Relaxed structures from a DFT study of the reaction Ga-N-H* + SiH2Cl2 → Ga-N-SiH2Cl* + HCl (next cycle's ligand exchange; following N-H* + GaMe3 → N-GaMe2* + CH4 and then N-GaMe2* + NH3 → N-GaMe(NH2)* + CH4 and then N-GaMe(NH2)* + NH3 → N-Ga(NH2)2* + CH4; the grafted Ga is bonded to one N and one NH2 of the surface) on β-Si3N4(0001) with 6.0 NH2 and 6.0 NH per nm²

They can include metastable forms, forms that only their symmetry keeps from distorting, and reference structures, such as a clean host or a free molecule. Many lattices were held, and may come from another functional. Learned potentials proposed many of the starting structures, and made any amorphous part.

A slab (1 Cl, 1 Ga, 49 H, 71 N and 46 Si atoms), relaxed in r2SCAN+rVV10 with the first 60 atoms held:
168
Lattice="13.1581 0 0 -6.5791 11.3953 0 0 0 27.5" pbc="T T F"
H 10.907 0.976 6
H 6.859 1.361 6
H 1.971 1.461 6
H 4.328 4.775 6
H 0.28 5.159 6
H 8.55 5.26 6
H -2.251 8.573 6
H 6.859 8.958 6
H 1.971 9.058 6
H 4.546 1.866 6.36
H -0.657 2.727 6.36
H 9.268 3.005 6.359
H -2.033 5.664 6.36
H 5.922 6.525 6.36
H 2.69 6.803 6.359
H 4.546 9.463 6.36
H -0.657 10.323 6.36
H -3.89 10.602 6.359
N 8.772 0 7.197
Si 10.487 0.212 7.197
Si 7.731 1.378 7.197
Si 1.52 2.207 7.197
N -0.203 2.392 7.197
N 4.609 2.426 7.197
N 8.752 2.779 7.197
N 2.193 3.798 7.197
Si 3.908 4.011 7.197
Si 1.152 5.177 7.197
Si 8.099 6.006 7.197
N -1.97 6.225 7.197
N 6.376 6.19 7.197
N 2.173 6.577 7.197
N -4.386 7.597 7.197
Si -2.672 7.809 7.197
Si 7.731 8.975 7.197
Si 1.52 9.804 7.197
N -0.203 9.989 7.197
N 4.609 10.023 7.197
N -4.406 10.375 7.197
N 4.386 0 8.649
N 10.985 1.02 8.649
N 1.97 1.372 8.649
N 6.782 1.406 8.649
Si 5.059 1.591 8.649
Si -1.152 2.42 8.649
Si 9.251 3.586 8.649
N -2.193 3.798 8.649
N 4.406 4.818 8.649
N 0.203 5.205 8.649
N 8.549 5.171 8.649
Si -1.52 5.39 8.649
Si 5.427 6.218 8.649
Si 2.672 7.384 8.649
N 4.386 7.597 8.649
N -2.173 8.617 8.649
N 1.97 8.969 8.649
N 6.782 9.003 8.649
Si 5.059 9.188 8.649
Si -1.152 10.017 8.649
Si -3.908 11.183 8.649
Si 10.504 0.191 10.102
Si 7.745 1.389 10.097
Si 1.504 2.21 10.098
N -0.22 2.398 10.092
N 4.62 2.417 10.089
N 8.761 2.793 10.092
N 2.193 3.8 10.127
Si 3.914 4 10.1
Si 1.157 5.187 10.099
Si 8.085 6.015 10.099
N -1.966 6.212 10.092
N 6.357 6.193 10.101
N 2.184 6.588 10.094
N 8.766 7.605 10.121
Si -2.671 7.798 10.1
Si 7.724 8.992 10.12
Si 1.509 9.808 10.088
N -0.212 9.984 10.09
N 4.62 9.998 10.12
N -4.403 10.389 10.088
N 2.199 11.393 10.126
N 1.956 1.378 11.546
N 6.803 1.416 11.548
Si 5.087 1.571 11.533
Si 9.238 3.615 11.547
N 8.534 5.187 11.549
Si 2.679 7.396 11.546
N 1.956 8.97 11.543
Si -1.163 9.993 11.547
Si -3.897 11.205 11.533
N 10.994 1.001 11.55
Si -1.169 2.411 11.551
N 4.407 4.799 11.562
N 0.215 5.225 11.553
Si -1.509 5.391 11.557
Si 5.42 6.207 11.569
N -2.158 8.59 11.551
N 6.799 9.033 11.597
Si 5.074 9.206 11.63
N -2.178 11.387 11.61
N 10.96 3.802 11.651
N 4.388 7.598 11.673
N -0.152 2.444 12.928
N 4.559 2.411 12.912
N 8.718 2.758 12.931
N -2.006 6.256 12.944
N 2.183 6.519 12.942
N -0.158 10.014 12.937
N -4.357 10.349 12.916
Si 10.492 0.228 13.023
Si 7.713 1.382 13.021
Si 1.539 2.198 13.012
Si 3.9 3.973 12.997
Si 1.145 5.15 13.01
Si 8.115 6.019 13.015
N 6.418 6.197 12.954
Si -2.684 7.827 13.021
Si 1.533 9.854 12.955
N 4.533 10.032 13.031
N -4.384 7.597 13.133
Si 7.772 9.003 13.058
N 8.774 0.022 13.17
N 2.195 3.792 13.165
H 4.154 1.779 13.603
H 9.452 2.786 13.632
H -0.444 3.187 13.568
H -2.437 5.626 13.623
H 2.966 6.412 13.585
H -3.609 10.321 13.608
H -0.501 10.701 13.611
H 5.998 6.693 13.747
H 1.765 7.962 14.3
N 10.934 1.148 14.411
N 6.731 1.284 14.429
N 2.102 1.378 14.421
H 11.79 1.681 14.421
N 0.145 5.08 14.415
N 8.682 5.205 14.434
N -2.276 8.73 14.426
N 2.04 8.944 14.396
N 4.377 4.75 14.466
H -0.542 5.812 14.54
H 1.827 0.414 14.556
H 6.046 2.001 14.614
H 8.302 4.289 14.629
H 5.376 4.84 14.616
N 7.084 9.175 14.609
H -1.318 8.931 14.663
Ga 4.08 9.121 14.658
H 6.608 10.046 14.81
H 4.336 6.604 14.995
H 6.57 8.405 15.03
H 10.237 1.463 15.067
H -2.86 8.583 15.238
H 1.607 9.346 15.23
H 7.17 0.937 15.273
H 2.01 1.906 15.28
H 3.939 4.332 15.279
H 0.632 4.875 15.278
H 8.668 5.788 15.262
N 4.765 7.489 15.259
H 4.502 11.171 15.906
N 4.234 10.231 16.195
H 4.785 7.523 16.275
Cl 1.276 10.625 17.314
Si 3.33 10.114 17.592
H 3.239 8.716 18.069
H 3.751 11.034 18.671
